First-principles data

- CsRb3Au2P2 (Pm): HSE06 theoretical band gap 1.4 eV
- Y6ScMg5 (Immm): r2SCAN NN Y–Mg separation 3.27 Å, NN Y–Sc separation 3.32 Å